Task: estimate the PBEsol on HSE06 geometries result for a Si_{Ge}-Hf_{Ge} pair in alpha-quartz germanium dioxide (+1 charge state, S = 1/2, symmetry close to C1) (remark: HSE06, which gave the structure, may spread the hole too far).
Answer: net spin on all the Ge atoms -0.01 electrons, net spin on all the Hf atoms -0.01 electrons, net spin on all the O atoms 1.03 electrons and net spin on all the Si atoms -0.01 electrons